| crystal | symmetry | case | theory | formation energy [eV per atom] |
|---|---|---|---|---|
| triclinic Ga<sub>3</sub>AlIn<sub>2</sub>Se<sub>6</sub> | P1, No. 1 | P1 site ordering | rev-vdW-DF2 | -0.54 |